compound & case & method & remark & smallest pseudocubic lattice constant [Å] & b_pc (a_pc ≤ b_pc ≤ c_pc) [Å] & longest cell edge in the pseudocubic setting [Å] \\
\hline
antipolar orthorhombic (Pbca) Hf0.5Zr0.5O2 with Ga on 9.38% of the cation sites and V on 9.38% of the cation sites & stress-free, one quasi-random Hf13Zr13Ga3V3O64 cell & DFT-LDA & not checked against measurements & 4.917 & 4.974 & 5.142 \\